Calculated properties

[PBE0-D3(BJ)] gaseous [Cd(OtBu)2]2: smallest Cd-O interatomic distance, central atom to ligand = 2.000 Å, longest Cd-O bond length, centre to ligand = 2.210 Å, intrinsic atomic orbital charge on the central Cd = 1.43 e, atoms-in-molecules (AIM) charge of the central Cd atom = 1.23 e, interatomic distance between the two central atoms = 3.306 Å